First-principles data

[DD-PBE0 on HSE06 geometries] 4H-CSi, point defect Pd_{Si}, 4H polytype, charge -2, spin 1, on the hexagonal site of Si, about C3v symmetry, nucleus: Si with 4 C at 1.80 to 1.90 Å, 3.08 Å from the atom with the most spin, mean of 3 alike (remark: the ground state is unsure; the isotropic part lacks core polarization): isotropic ²⁹Si hyperfine coupling a = -8.25 MHz, axial ²⁹Si hyperfine coupling b (A∥ = a + 2b) = -0.54 MHz